Simulation summary

With r2SCAN meta-GGA, we obtain for hexagonal HfZrCTe [P-6m2] a reflectance (450 nm) of 35 %, a reflectance (550 nm) of 42 %, a reflectance (633 nm) of 50 % and a reflectance (650 nm) of 51 %. With r2SCAN meta-GGA, we obtain for orthorhombic BaZnIn4 [Cmcm] a reflectance (450 nm) of 68 %, a reflectance (550 nm) of 70 %, a reflectance (633 nm) of 73 % and a reflectance (650 nm) of 73 %.